## Hf4RuAl [No. 97]
rVV10 results
energy of formation: -0.3 eV/atom

## Ti5Ta [Cmmm]
EAM (force field) results
remark: without LO-TO splitting
top optical phonon: 288 cm-1

## CrIrSe [No. 63]
vdW-DF2 results
calculated band gap: 0.0 eV

## AgFeSe2 [No. 122], on the lattice of AgFeS2
DFT-HSE06 results
calculated smallest direct gap: 1.653 eV
largest spin moment on one atom: 3.637 μB

## LiFeF6 [P312]
DFT-r2SCAN results
remark: doubtful
mean electron mass: 5.22 m_e

## CuHg2InTe4 [I-42m]
DFT-PBEsol results
shear modulus (Hill average): 17.03 GPa
Young's modulus (Hill average): 45.50 GPa
elastic constant C11: 59.42 GPa
elastic constant C12: 39.58 GPa
elastic constant C13: 39.28 GPa
elastic constant C33: 60.22 GPa

## PbGeSTe [No. 8]
DFT-HSE06 results
calculated smallest direct gap: 0.818 eV

## BeAg2SnTe4 [No. 121], +0.75% shear strain between [100] and [001]
DFT-HSE06 results
remark: doubtful
calculated smallest direct gap: 0.364 eV

## RbTl2NbSe4 [No. 121]
PBEsol+DMFT results
largest lasting moment of a d shell in the paramagnet: 0.055 μB
largest instantaneous moment of a d shell: 1.674 μB

## ordered Sc0.5Al0.5N [No. 123], +3.6% biaxial strain in the (001) plane
WC results
energy relative to the unstrained cell: 31.43 meV/atom
mean in-plane stress, positive in tension: 13.06 GPa

## ordered Ta0.5Nb1.5Se [No. 99], -3% biaxial strain in the (001) plane
rVV10 results
density of states within about 0.2 eV of the Fermi level: 0.774 states/eV per atom
energy relative to the unstrained cell: 33.44 meV/atom
mean in-plane stress, positive in tension: -9.001 GPa

## ordered AlP0.5Sb0.5 [No. 156]
revPBE0 results
calculated band gap: 1.7 eV

## SrAg2S2 [I41/amd], -2% uniaxial strain along [110]
DFT-r2SCAN results
remark: without LO-TO splitting
top optical phonon: 338 cm-1

## Au6Pd [No. 123]
DFT-PBEsol results
bulk modulus: 155 GPa

## ordered Mg0.5Zn0.5O [No. 160], +2% biaxial strain in the (0001) plane
DFT (LDA) results
remark: doubtful
hole mass (harmonic mean over directions): 0.698 m_e

## PbAg2Se2 [P-3m1]
vdW-DF2 results
remark: without LO-TO splitting
top optical phonon: 138 cm-1